First-principles data

DFT (r2SCAN) gives an extra Ge atom in amorphous Ta3N5 (charge +4, mean over cells) (remark: a learned potential made the glass) a Bader atomic charge of Ge at the TS of the hop of 1.88 e, a saddle-point net spin moment for migration of 0.0 μB, a shortest interatomic distance to Ge at the migration transition state of 1.77 Å and a network deformation energy of the glass in the activated state of the diffusion hop of 5.53 eV.